DFT results

We ran r2SCAN meta-GGA on F at the Σ5 (310)[001] symmetric tilt grain boundary in fcc Ir (substituting on the most open Ir site, one solute atom per 0.94 nm²) (remark: this method missed its lab check) and found that its energy change on moving the solute from a substitutional site in bulk Ir to the segregation site is -1.74 eV.